First-principles data

DFT-PBE gives the Ba-Mg-Au compound BaMg₂Au₂ [No. 139] a bulk modulus of 44 GPa. r²SCAN+U gives barium calcium molybdenum oxide (Ba₂CaMoO₆) [No. 12] a formation energy of -2.9 eV/atom.